Calculated properties

Sr2P7I (P213) / DFT-r2SCAN / volume: 25 A^3/atom
orthorhombic Na$_{2}$Ir$_{3}$O$_{9}$ (#63) / DFT-r2SCAN / heat of formation: -1.0 eV per atom
Mg2CdZn2S5 (Pmm2) / DFT-r2SCAN / incompressibility: 66 GPa
orthorhombic NaWO$_{3}$(1 0 1) surface (#62) / DFT-r2SCAN / E$_{surf}$: 1.2 J m-2
K2NaSc9In6Se18 (Cmcm, orthorhombic) / r2SCAN+rVV10 / volumetric mass density: 4.84 g/cm³ / energy relative to the most stable decomposition products: 30 meV/atom / E$_{coh}$ per atom: 4.46 eV per atom
rhombohedral FeZr$_{6}$Br$_{12}$(3$\bar{1}$$\bar{2}$1) surface (#148) / r2SCAN+rVV10 / work function Φ: 3.6 eV
tetragonal KSr$_{2}$Ir$_{6}$Ge$_{2}$Si$_{2}$As$_{2}$(0 0 1) surface (#139) / DFT-r2SCAN / work function Φ: 1.4 eV
rhombohedral MoO$_{3}$ (molybdic anhydride) (#161) / r2SCAN+U / volumetric mass density: 4.51 g/cm³ / energy relative to the most stable decomposition products: -35 meV/atom; vs lab value: MoO3 (molybdite, orthorhombic, Pnma): density = 4.692 g/cm³ (294 K)
Ni3As (Cmcm) / DFT-r2SCAN / heat of formation: -0.2 eV per atom
trigonal K$_{2}$Nb$_{4}$Mo$_{2}$O$_{17}$ (#164) / DFT-HSE06 / heat of formation: -2.4 eV per atom
MgCu2-type YPt$_{2}$ / DFT-PBEsol / volumetric mass density: 14.53 g/cm³ / energy relative to the most stable decomposition products: -22 meV/atom / N(E$_{F}$): 0.51 per eV per atom
tetragonal NiScAlO$_{4}$(0 0 1) surface (#91) / r2SCAN+U / E$_{surf}$: 1.7 J m-2